Simulation summary

Within ωB97M-V/C-PCM//B3LYP-D4, the OH⁻-induced splitting of the Si–N bond of the water-solvated silicon nitride cluster Si(NHSiH$_{3}$)(NH$_{2}$)$_{2}$-NH$_{2}$ (extra explicit waters: 3, etchant: 1 M, mechanism: associative) (remark: this method missed its lab check; ωB97M-V's Si-N barriers are far below those from measured etch rates) is found to have an effective activation Gibbs energy at 25 °C (maximum rise above the lowest preceding minimum, reactants included) of 63.7 kJ mol⁻¹ and a log10 of the reaction rate per bond in 1/s from the Eyring equation at 25 °C with 1 M etchant of 1.6. Within HSE06 on r2SCAN geometries, an O atom (bonded to 1 In, 1 Ga and 1 Zn; to 1 In, 1 Ga and 2 Zn without the defect; 2.86 Å from the defect) at an O vacancy (charge 0; the missing O was bonded to 1 In and 2 Zn; nearest metals Zn at 1.4 Å, In at 1.7 Å, Zn at 1.8 Å, In at 3.2 Å and Zn at 3.5 Å) in a-InGaZnO$_{4}$ (cooling rate 270 K/ps) (remark: such values missed their lab check; a learned potential made the glass; the structure isn't a minimum in HSE06; the sign means little, as η is near 1) is found to have a ¹⁷O quadrupole coupling C_Q (eQV_zz/h) of -5.14 MHz. the second intermediate in the aqueous cleavage of the Si-Si bond of SiF-Si at a corner of a ten-atom cage cut from silicon and capped with H, as on a (111) face (a cluster model of silicon) by HF (3 further explicit waters, etchant at 1 mol/L, associative path; at this point: with the bond broken and a new group on the center) was studied in ωB97M-V/SMD//B3LYP-D4, where its Si-Si WBO (bond to leaving group) equals 0.04, its IAO atomic charge at the Si centre equals 1.13 e and its net atomic charge of the leaving Si from IAO population analysis equals -0.23 e. Within r2SCAN+rVV10, one He atom in amorphous HfO2 (at one cell's lowest site, centred 2.35 Å from the nearest atom of the undisturbed glass, closest contact He to O 2.40 Å, at rest) (remark: a learned potential made the glass) is found to have a net charge on the He atom by Bader partitioning of -0.03 e, a largest shift in position of a host atom of 0.06 angstrom and a glass deformation energy E$_{def}$ of 0.01 eV.